r²SCAN+rVV10 gives Mo (single atom) / pristine free-standing graphene (at its landing site) (remark: this method missed its lab check) a distance from the sheet's mid-plane of 2.59 Å.
r²SCAN+rVV10 predicts that lone Y atom on a substrate-free h-BN monolayer with a four-atom hole left by taking out one B and its three nearest neighbours (at the saddle point for penetration through the sheet) has a distance from the sheet's mid-plane of 0.00 Å, a QB(Y) of 1.61 e, a Hirshfeld atomic spin moment, Y of 0.28 Bohr magnetons, a total spin moment of the cell of 1 Bohr magnetons, a shortest Y–B distance d_min of 2.37 Å and a shortest Y–N distance d_min of 2.57 Å.
r²SCAN+rVV10 predicts that one rhodium atom on a suspended hexagonal BN single layer containing a double vacancy (at the saddle point for penetration through the sheet) has a distance from the sheet's mid-plane of 0.24 Å, a QB(Rh) of 0.41 e, a Hirshfeld atomic spin moment, Rh of 0.75 Bohr magnetons, a total spin moment of the cell of 1 Bohr magnetons, a shortest Rh–N distance d_min of 1.92 Å and a shortest Rh–B distance d_min of 1.95 Å.
r²SCAN+rVV10 predicts that one Kr atom on unsupported monolayer graphene containing a six-atom ring vacancy with substitutional N at its 6 edge sites (at its physisorption site) has a distance from the midplane of the sheet of 2.27 Å, a lateral dist. to defect center of 0.01 Å, a Bader effective charge of Kr of 0.00 e, a shortest guest–sheet Kr–N distance of 3.63 Å, a max. atomic displacement (sheet) of 0.01 Å and a M_tot (spin) of 0.00 Bohr magnetons.
r²SCAN+rVV10 gives a lone Cs atom on free-standing graphene with a 4-vacancy cluster comprising one C site and its three adjacent sites (at its landing site) (remark: this method missed its lab check) a distance from the sheet's mid-plane of 2.45 Å.
r²SCAN+rVV10 predicts that one Sb atom on a free-standing trigonal-prismatic (1H) MoS2 monolayer with two adjacent S top-bottom pairs missing (at the saddle point for penetration through the sheet) has a distance from the sheet's mid-plane of 0.00 Å, a QB(Sb) of -0.25 e, a Hirshfeld atomic spin moment, Sb of 0.02 Bohr magnetons, a total spin moment of the cell of 1 Bohr magnetons, a shortest Sb–Mo distance d_min of 2.49 Å and a sheet distortion energy (E_dist) of 4.01 eV.
r²SCAN+rVV10 predicts that a single copper atom on free-standing graphene with a V2(555-777) defect (at the saddle point for penetration through the sheet) has a distance from the sheet's mid-plane of 0.04 Å, a QB(Cu) of 0.70 e, a Hirshfeld atomic spin moment, Cu of 0.00 Bohr magnetons, a total spin moment of the cell of 0 Bohr magnetons, a shortest Cu–C distance d_min of 1.84 Å and a sheet distortion energy (E_dist) of 6.48 eV.
r²SCAN+rVV10 predicts that one Au atom on free-standing monolayer 1H-MoS2 with three empty S columns about one ring (at the transition state for passing through) has a distance from the sheet's mid-plane of 0.84 Å, a QB(Au) of -0.70 e, a Hirshfeld atomic spin moment, Au of 0.02 Bohr magnetons, a total spin moment of the cell of 1 Bohr magnetons, a shortest Au–Mo distance d_min of 2.54 Å and a sheet distortion energy (E_dist) of 2.44 eV.
r²SCAN+rVV10 predicts that Al adatom on porous free-standing graphene lacking one six-atom ring, with 6 in-plane N atoms taking the place of the rim atoms (at its landing site) (remark: this method missed its lab check) has a distance from the sheet's mid-plane of 0.00 Å.
r²SCAN+rVV10 gives single Sb adatom on a free-standing pristine 1T-TiS2 monolayer (at the saddle point for penetration through the sheet) a distance from the sheet's mid-plane of 0.67 Å, a QB(Sb) of 0.64 e, a shortest Sb–S distance d_min of 2.47 Å, a shortest Sb–Ti distance d_min of 2.62 Å and a sheet distortion energy (E_dist) of 4.95 eV.
r²SCAN+rVV10 predicts that a single Rh adatom on freestanding graphene with one C vacancy, lattice expanded 4% in both in-plane directions (at the saddle point for penetration through the sheet) has a distance from the sheet's mid-plane of 0.00 Å, a QB(Rh) of 0.33 e, a shortest Rh–C distance d_min of 1.80 Å and a sheet distortion energy (E_dist) of 0.58 eV.
r²SCAN+rVV10 gives single Na adatom on a free-standing pristine 1H-MoSe2 monolayer (at the saddle point for penetration through the sheet) a distance from the sheet's mid-plane of 0.25 Å, a QB(Na) of 0.77 e, a Hirshfeld atomic spin moment, Na of 0.01 Bohr magnetons, a total spin moment of the cell of 1 Bohr magnetons, a shortest Na–Mo distance d_min of 2.39 Å and a shortest Na–Se distance d_min of 2.45 Å.